First-principles data

formula & space group & functional & bulk modulus [GPa] & experiment \\
\hline
V & Pm-3n & r²SCAN+rVV10 & 195 & V (Im-3m): bulk modulus 161.9 GPa (298 K) \\
LiTaO$_{3}$ (lithium tantalate) & Pnma & r²SCAN & 88 & LiTaO3 (trigonal, R3c): bulk modulus 126.36 GPa (298 K, Hill average of measured adiabatic single-crystal elastic constants) \\